{"compound": "Rh4CoNi4", "space_group": "I4/mmm", "system": "(110)-oriented surface, t_film = 10.8 Å", "method": "LDA", "density of electronic states g(E) within roughly 0.2 eV on either side of the Fermi level [states/eV per atom]": 1.702, "spin polarization near EF [%]": -13.43, "largest atomic spin magnetic moment [μB]": 1.660}